DFT results

- Hf2NbC3 (No. 164): PBEsol+DMFT largest long-lived d-shell local moment in the paramagnetic state 0.063 μ_B, max. instantaneous d moment 1.647 μ_B, quasiparticle mass enhancement 1.031
- Sr2Pd2Mn2SiGe3 (No. 5): PBEsol+DMFT largest long-lived d-shell local moment in the paramagnetic state 2.906 μ_B, max. instantaneous d moment 3.220 μ_B
- AuNi2Zn (No. 119): PBEsol+DMFT largest long-lived d-shell local moment in the paramagnetic state 0.289 μ_B, max. instantaneous d moment 0.978 μ_B, quasiparticle mass enhancement 1.951
- Co2PdNi2 (No. 12): PBEsol+DMFT largest long-lived d-shell local moment in the paramagnetic state 1.338 μ_B, max. instantaneous d moment 1.781 μ_B, quasiparticle mass enhancement 3.157
- NaCrTiS4 (No. 8), under 10 GPa: PBEsol+DMFT largest long-lived d-shell local moment in the paramagnetic state 2.928 μ_B, max. instantaneous d moment 3.183 μ_B
- Fe2Co (P-3m1): PBEsol+DMFT largest long-lived d-shell local moment in the paramagnetic state 2.160 μ_B, max. instantaneous d moment 2.527 μ_B
- KRhSe2 (P-3m1): PBEsol+DMFT largest long-lived d-shell local moment in the paramagnetic state 0.055 μ_B, max. instantaneous d moment 1.167 μ_B
- VP (vanadium phosphide) (No. 187): PBEsol+DMFT largest long-lived d-shell local moment in the paramagnetic state 0.075 μ_B, max. instantaneous d moment 1.836 μ_B, quasiparticle mass enhancement 1.230
- Nb2CuCS2 (P3m1): PBEsol+DMFT largest long-lived d-shell local moment in the paramagnetic state 0.049 μ_B, max. instantaneous d moment 1.674 μ_B, quasiparticle mass enhancement 1.065
- Pt3Co (Pm-3m): PBEsol+DMFT largest long-lived d-shell local moment in the paramagnetic state 1.752 μ_B, max. instantaneous d moment 1.972 μ_B
- CaCdCu4O6 (No. 25): PBEsol+DMFT largest long-lived d-shell local moment in the paramagnetic state 0.833 μ_B, max. instantaneous d moment 0.935 μ_B
- W5Mo3 (No. 229): PBEsol+DMFT largest long-lived d-shell local moment in the paramagnetic state 0.000 μ_B, max. instantaneous d moment 1.713 μ_B, quasiparticle mass enhancement 1.044